Crystal; Space group; Method; Maximum local spin magnetic moment μ_spin within a sphere [Bohr magnetons]; Mean spin splitting ⟨ΔEs⟩ of the filled bands (topmost 1 eV) [eV]; Average spin splitting in the lowest 1 eV of unoccupied states [eV]; min E(other magnetic orders) − min E(altermagnetic orders) [meV per magnetic atom]
orthorhombic K2Mn2(P2O7)F2; Pbcn, no. 60; r2SCAN+U; 4.23; 0.008; 0.005; 0.1